First-principles data

- copper(111)/BaMg₂Bi₂(0001): r²SCAN+rVV10 with HSE06 band edges (remark: this method failed a lab check: a barrier's change between two metals on one substrate) electron barrier 0.195 eV
- P6/mmm ScB2(0001) on P6322 SrTa4O11(10-12): r²SCAN+rVV10 with HSE06 band edges (remark: this method failed a lab check: a barrier's change between two metals on one substrate) electron barrier 0.389 eV, hole barrier 4.52 eV
- Sc3Si5 on GaP(110): r2SCAN interface energy 0.225 J/m²
- Ru(0001) on Sc2Si2O7(111) (thortveitite structure): r²SCAN+rVV10 (remark: this method failed a lab check: a work of adhesion's change between two substrates) work of separation 1.03 J/m², work of adhesion (at most twice the metal's surface energy) 1.03 J/m², contact angle 133 degrees
- zinc telluride (110) covered by ruthenium(10-10): r²SCAN+rVV10 shortest distance across 2.50 Å, interface dipole 0.742 eV
- lanthanum oxyorthosilicate (100) on a barium hexafluorosilicate (10-10) substrate: r²SCAN+rVV10 with HSE06 band edges valence offset (film less substrate) 3.33 eV, conduction offset (film less substrate) -0.745 eV
- Pnma BaCu2Se2(101) on P-3m1 MgI2(0001): r²SCAN+rVV10 work of separation 0.228 J/m², shortest distance across 3.69 Å, interface dipole 0.487 eV
- R-3m LiRhO2(0001) on Fm-3m ZrO2(111): r²SCAN+rVV10 work of separation 0.652 J/m², shortest distance across 1.96 Å, interface dipole -0.439 eV
- Pnma ZrGe(110) on Pna21 CdP2(100): r²SCAN+rVV10 with HSE06 band edges (remark: this method failed a lab check: a barrier's change between two metals on one substrate) electron barrier 1.15 eV, hole barrier 0.971 eV
- rubidium iodate (11-20) covered by cubic lanthanum aluminate (110), coincidence cell 2: r²SCAN+rVV10 work of separation 0.872 J/m², shortest distance across 2.00 Å, interface dipole 1.33 eV
- strontium metaantimonate (11-20) covered by calcium fluoride (110): r²SCAN+rVV10 work of separation 0.903 J/m², shortest distance across 2.00 Å, interface dipole -1.90 eV
- ScSi on Cd2SeTe(110): r²SCAN with HSE06 band edges (remark: this method failed a lab check: a barrier's change between two contacts on one III–V crystal; this method failed a lab check: a barrier's change between two nitrides or other such compounds on Si or Ge) electron barrier 0.0916 eV, hole barrier 1.00 eV